When rhombohedral MgCdSSe (#160) is calculated with vdW-DF-C09, the me* is 0.15 m₀.

We ran r2SCAN+D3(BJ) on BiSbSeTe2 (R3m) and found that its me* is 0.24 m₀.

We ran DFT-PBEsol on monoclinic Ag₂GeS₃ (#9) (ε_biax = -1.5% in the (001) plane) (remark: doubtful: the gap is so narrow that the bands may be inverted) and found that its me* is 0.08 m₀.

When K2SiAsP (Ima2) is calculated with DFT-PBEsol, the me* is 0.77 m₀.

We ran rVV10 on tetragonal CO₂ (#136) (P = 1.5 GPa) and found that its me* is 0.74 m₀.

We ran DFT-r2SCAN on trigonal Mg₃Cd₃Se₂Te₄ (#156) and found that its me* is 0.16 m₀.

When orthorhombic BaSrHfS₄ (#65) (ε_biax = -0.5% in the (001) plane) is calculated with DFT-r2SCAN (remark: doubtful), the me* is 0.27 m₀.

We ran DFT-HSE06 on orthorhombic YZrNO₂ (#24) (P = 8 GPa) and found that its me* is 0.54 m₀.

When IrAuS4 (P2/m) (+2.25% biaxial strain in the (001) plane, other dimensions held) is calculated with DFT-PBEsol (remark: doubtful), the me* is 0.44 m₀.

When AlAsSSe3 (P1) is calculated with HISS+SOC, the me* is 0.58 m₀.

We ran SCAN on Ba3SnO4 (Amm2) and found that its me* is 1.24 m₀.

When Al8N2AsP3Sb2 (C2) is calculated with DFT-r2SCAN (remark: doubtful), the me* is 0.25 m₀.

We ran GLLB-SC on rhombohedral YGaCl₆ (#148) (at the lattice parameters of BiGaCl₆) and found that its me* is 0.99 m₀.

We ran mTASK on trigonal CaBPO₅ (#152) (remark: doubtful) and found that its me* is 0.76 m₀.

When monoclinic CdZrSi₂O₇ (#5) (ε = -4.5% along [100], all other strain components zero) is calculated with BEEF-vdW, the me* is 0.62 m₀.

When triclinic C₃₀H₁₂O₄ (#2) (P = 4 GPa) is calculated with r2SCAN+rVV10, the me* is 2.04 m₀.

We ran DFT-PBEsol on tetragonal Sc₄In₃N₇ (#139) (P = 6 GPa) and found that its me* is 0.27 m₀.

When tetragonal In₂BAl₂N₅ (#119) is calculated with DFT-r2SCAN, the me* is 0.22 m₀.

When hexagonal diamond Si (P63/mmc) is calculated with MS0, the me* is 0.29 m₀. When Si (phase not stated) is measured, the electron mass is 0.19 m_e (smallest effective mass).

When orthorhombic C₁₀H₄F₂O₂S (#62) (P = 1.5 GPa) is calculated with rVV10, the me* is 2.15 m₀.

When cubic Cs₂KBiBr₆ (#225) is calculated with DFT-PBEsol, the me* is 0.48 m₀.

We ran GLLB-SC on wurtz-stannite AgCd₂GaS₄ and found that its me* is 0.17 m₀.

When cubic AlN (#216) (P = 12 GPa) is calculated with DFT (LDA), the me* is 0.36 m₀.

When cubic SiCl₄ (#217) (P = 1 GPa) is calculated with r2SCAN+D3(BJ), the me* is 0.82 m₀.